Compound & System & Theory & Minimum O–Ti bond length [Å] & Maximum bond distance r_max(O–Ti) [Å] & Bond length between surface O and adsorbate In [Å] \\
\hline
TiO2(101) (anatase, clean surface) & surface O atom (bonded to 2 Ti, and to In of the adsorbate; level with the adsorbate-free surface's top heavy atom) beside intact adsorbed InMe3, adsorbate coverage of 0.86 per nm² & r2SCAN+rVV10 & 1.86 & 1.90 & 2.35 \\